{"formula": "amorphous GaZnO_x (Ga/Zn = 5/1)", "case": "O atom (bonded to 2 Ga and 1 Zn; 3.04 Å from the defect) at an O vacancy with one H 2.1 Å away (charge -1; as H on metal; the missing O was bonded to 3 Ga; the metals nearest to the vacant site are Ga at 1.5 Å, Ga at 1.7 Å, Ga at 2.5 Å, Ga at 3.5 Å and Zn at 3.5 Å)", "xc": "HSE06 on r²SCAN geometries", "remark": "such values missed their lab check; a learned potential made the glass; metals trap two of the electrons", "¹⁷O C_Q [MHz]": 4.77}
{"formula": "zincblende GeSi", "case": "substitutional Co on the Si site, ordered structure, neutral charge state with 1 unpaired electron, defect concentration 1×10²⁰ cm⁻³", "xc": "HSE06 (partly with r²SCAN force constants) + T-matrix and Boltzmann transport", "remark": "the same calculation in r2SCAN missed its lab check; leaves out scattering by the defect's spin or reorientation; rough, as its electronic state depends on the k-points; the real, disordered material conducts heat much less well", "mean phonon relaxation rate due to defect scattering at 0.5 THz [ns⁻¹]": 0.18, "mean phonon relaxation rate due to defect scattering at 1 THz [ns⁻¹]": 4.4, "mean phonon relaxation rate due to defect scattering at 1.5 THz [ns⁻¹]": 70, "mean phonon relaxation rate due to defect scattering at 2 THz [ns⁻¹]": 230, "mean phonon relaxation rate due to defect scattering at 3 THz [ns⁻¹]": 110, "mean phonon relaxation rate due to defect scattering at 4 THz [ns⁻¹]": 86}
{"formula": "CH3NCH(a) → CH3N(a) + CH(a), CoSi2(110), Co/Si termination", "xc": "rev-vdW-DF2", "C–N distance in the transition state, breaking bond [Å]": 2.08, "rigid-slab imaginary frequency at the first-order saddle point, given as a positive number [cm^-1]": 324, "q_Bader(ads) at the TS [e]": -1.98, "change in forward activation energy on including zero-point energy [eV]": -0.09}
{"formula": "reaction MoCp2Cl2* → Mo(cyclo[CCHCHCHCH])CpCl2* + H* on Mo(110) precovered with 6.8 Cl per nm²", "case": "in-plane cell area 1.75 nm²", "xc": "r²SCAN+rVV10//rev-vdW-DF2", "remark": "the same calculation in rev-vdW-DF2 missed its lab check on clean surfaces' barriers; it binds differently on the clean surface", "ΔEa,app (covered − clean), with gas-phase reference states [eV]": 1.90}
{"formula": "AlH(CH3)2* → Al(CH3)2* + H* on Al/Sc-terminated Al3Sc(111) with 3.0 (Cp) per nm² already adsorbed", "case": "in-plane cell area 2.03 nm²", "xc": "harmonic transition-state theory on r²SCAN+rVV10//rev-vdW-DF2", "remark": "the same calculation in rev-vdW-DF2 missed its lab check on clean surfaces' barriers; the surface itself rearranges; may include a further rebuilding of the surface", "log10 of the rate constant of the forward reaction in s⁻¹ at 200 °C": 12.8, "log10 of the rate constant of the forward reaction in s⁻¹ at 300 °C": 12.8, "log10 of the rate constant of the forward reaction in s⁻¹ at 400 °C": 12.8, "log10(k_rev/s⁻¹) at 300 °C, per site at unit coverages": 10.2, "log10(reaction probability per collision from the gas) at 300 °C, site blocking by the layer ignored": 0.0}
{"formula": "hydroxylated (-111) facet of m-HfO2 bearing 2.3 terminal and 2.3 bridging OH groups plus 2.3 adsorbed H2O per nm²", "case": "C atom (in C5HF6O2; bonded to H and 2 C) of reacted hexafluoroacetylacetone (enol) (split into C5HF6O2 (on Hf) and H (on O)), at a coverage of 0.76/nm²", "xc": "PBEsol ΔSCF on r²SCAN+rVV10 geometries", "remark": "its lab check passed, but had no case like this; other products may be lower", "C 1s core-level binding energy (CLBE, from the surface's pre-adsorption vacuum level, aligned to one measured peak) [eV]": 289.78}
{"formula": "Ni2Al3", "sg": "#164", "case": "Zr diffusion via vacancies, substitutional on the Ni site, paired with V_Ni", "xc": "DFT (r2SCAN)", "Bader charge on Zr at the saddle point [e]": 1.04, "Zr magnetic moment at the saddle point [Bohr magnetons]": 0, "transition-state relaxation volume [Å^3]": 17.3, "shortest Zr–Al separation in the transition-state geometry [Å]": 2.62, "shortest Zr–Ni separation in the transition-state geometry [Å]": 2.63}
{"formula": "diamond cubic Si", "sg": "Fd-3m", "case": "Se on Si's site next to interstitial Ni, charge +1, spin 1/2, about Cs symmetry, nucleus: Si with 4 Si at 2.35 to 2.36 Å, 5.8 Å from the atom with the most spin, mean of 2 alike", "xc": "PBEsol on HSE06 geometries", "remark": "probably depends on the cell's size", "spin density integrated over the atom's Voronoi cell [electrons]": 0.007}
{"formula": "β-Si3N4", "sg": "#176", "case": "substitutional P on the Si site, relaxed off-site P, interstitial–vacancy-like configuration, defect charge -3", "xc": "DFT (r2SCAN)", "shortest P–N distance among the neighbors of P and of its initial site [Å]": 1.78, "P–N stretching force constant for the nearest N among the neighbors of P and of its initial site [eV/Å²]": 10.9, "d(P–N) for the 2nd closest N neighboring P or its starting site [Å]": 1.79, "k_stretch(P–N) for the 2nd nearest N neighbouring P or its starting site [eV/Å²]": 13.2, "shortest P–Si distance among the neighbors of P and of its initial site [Å]": 2.22, "P–Si stretching force constant for the nearest Si among the neighbors of P and of its initial site [eV/Å²]": 8.5}
{"formula": "SiH2Cl adsorbed on the (010) surface of ScSi with mixed Sc/Si termination (lattice parameters c < a < b)", "xc": "rev-vdW-DF2", "remark": "some starts fell apart, so it may be short-lived", "q_ads (Bader) [e]": -1.04}
{"formula": "beta-Ga2O3", "case": "Zn–N defect pair (Zn_Ga–N_O), charge +3, spin 1/2, on the Ga site with 4 O at a mean 1.84 Å and the O site with 3 Ga at a mean 1.91 Å, about Cs symmetry, nucleus: O with 1 N at 1.36 Å and 2 Ga at 1.97 to 2.25 Å, 1.36 Å from the atom with the most spin, mean of 2 alike", "xc": "hybrid DFT (HSE06)", "l = 1 component of the spin population in the atom's PAW sphere [electrons]": 0.085}
{"formula": "atomically adsorbed chlorine on Ta-covered TaSi2(10-12) (Si-terminated, initial Ta coverage 17.7 per nm²)", "case": "in-plane cell area 1.53 nm²", "xc": "r²SCAN+rVV10//rev-vdW-DF2", "remark": "the same calculation in rev-vdW-DF2 missed its lab check on clean surfaces; the surface itself rearranges; an adsorbed state may be short-lived; the layer has a lower arrangement that the search missed", "chemisorption or physisorption energy (negative if bound) [eV]": -5.18}